CaWO4 (C2/c), Co_W defect, 1 of 4 replaced by hybrid DFT (HSE06) → substitution energy E_sub 9.7 eV
ZrI2Cl (Ama2), Ta_Zr defect, 1 of 8 replaced by HSE06+D3(BJ) → substitution energy E_sub 3.2 eV
Co2ZrSi2 (I4/mmm), Be substituting for Co, 1 in 10 by MACE-MPA-0 (machine-learned potential) → substitution energy E_sub 0.9 eV
TlInBr3 (R3), Cd_In defect (site 2 of 2), 1 of 6 replaced by DFT (r2SCAN) → substitution energy E_sub 0.3 eV
Sr2Pt5Ag5 (Pmmm), Al_Pt defect (next to 5 Ag and 3 Pt), 1 of 10 replaced by r2SCAN+rVV10 (remark: doubtful: it includes the strain energy of another functional's geometry) → substitution energy E_sub -0.7 eV
AgCu2TiS4 (I-42m), Cl_S defect, 1 of 16 replaced by DFT-PBEsol → substitution energy E_sub -0.9 eV
Ba5Bi2O2 (P4/mmm), Sn substituting for Bi (12-fold site), 1 in 8 by rev-vdW-DF2 (remark: doubtful: it includes the strain energy of another functional's geometry) → substitution energy E_sub 1.2 eV
Cu3SbS4 (Pmn21), Pd substituting for Sb, 1 in 4 by DFT (r2SCAN) → substitution energy E_sub 0.5 eV
Sc2CoAl4Ge2 (I4/mmm), Si_Ge defect, 1 of 8 replaced by DFT (r2SCAN) → substitution energy E_sub 0.2 eV
Ni4AuS8 (F-43m), In substituting for Au, 1 in 4 by vdW-DF-cx (remark: doubtful: it includes the strain energy of another functional's geometry) → substitution energy E_sub -0.8 eV
SnGe3Si (Cm), Al substituting for Ge (site 4 of 6), 1 in 18 by DFT-PBEsol (remark: doubtful) → substitution energy E_sub 0.2 eV
MnPt4PdAs (P4/mmm), Cr substituting for Mn, 1 in 4 by DFT (r2SCAN) → substitution energy E_sub 0.9 eV
MgHfRhGa (F-43m), Zn substituting for Ga, 1 in 8 by hybrid DFT (HSE06) → substitution energy E_sub 0.4 eV
Ni3Bi2Se2 (I213), Te_Se defect, 1 of 8 replaced by DFT-PBEsol → substitution energy E_sub 0.5 eV
A15 V3Sn (Pm-3n), Ir_V defect, 1 of 24 replaced by DFT-PBEsol → substitution energy E_sub -1.1 eV
cubic InN, P_N defect, 1 of 16 replaced by DFT (r2SCAN) → substitution energy E_sub 0.4 eV
bixbyite In2O3, Pt_In defect (site 1 of 2), 1 of 16 replaced by WC (remark: doubtful: it includes the strain energy of another functional's geometry) → substitution energy E_sub 3.4 eV
Ga3AlN2P2 (Amm2), Hg_Al defect, 1 of 4 replaced by hybrid DFT (HSE06) (remark: doubtful: it includes the strain energy of another functional's geometry) → substitution energy E_sub 3.6 eV
ScHf2Rh4Zn (R-3m), Cd substituting for Zn, 1 in 4 by DFT-PBEsol → substitution energy E_sub 0.5 eV
chalcopyrite ZnSnP2 (I-42d), Cu_Zn defect, 1 of 8 replaced by DFT-PBEsol → substitution energy E_sub 0.7 eV
Cs3Ag2Cl3Br2 (Fmmm), I_Cl defect (next to 6 Cs), 1 of 9 replaced by DFT (LDA) (remark: doubtful: it includes the strain energy of another functional's geometry) → substitution energy E_sub 0.5 eV
SrMg2H6 (P-31m), Ca substituting for Mg, 1 in 6 by hybrid DFT (HSE06) → substitution energy E_sub -0.3 eV
In2Ga2P3As (Pm), Pb_In defect (site 1 of 4), 1 of 8 replaced by DFT-PBEsol → substitution energy E_sub 1.5 eV
Cu2HgSiSe2Te2 (C2), Sb_Te defect, 1 of 8 replaced by DFT-PBEsol → substitution energy E_sub 0.7 eV